DFT results

| crystal | space group | case | functional | result |
|---|---|---|---|---|
| MoSi2 | I4/mmm | C11b structure, in shear on (001) along [110], other stresses relaxed | DFT-r2SCAN | bond length d of the most stretched Si–Si pair at a shear strain of 17.5% 2.921 Å; bond length d of the most stretched Si–Si pair at a shear strain of 21% 2.992 Å; bond length d of the most stretched Si–Si pair at a shear strain of 24.5% 3.096 Å; bond length d of the most stretched Si–Si pair at a shear strain of 26.2% 3.158 Å; bond length d of the most stretched Si–Si pair at a shear strain of 28% 3.306 Å |
| Si | Fd-3m | (110) biaxial tension, equal in-plane strains, zero out-of-plane normal stress | DFT-r2SCAN | length of the most stretched Si–Si bond at 0% biaxial strain 2.356 Å; length of the most stretched Si–Si bond at 0.8% biaxial strain 2.370 Å; length of the most stretched Si–Si bond at 2% biaxial strain 2.393 Å; length of the most stretched Si–Si bond at 4% biaxial strain 2.433 Å; length of the most stretched Si–Si bond at 6% biaxial strain 2.476 Å; length of the most stretched Si–Si bond at 8% biaxial strain 2.521 Å |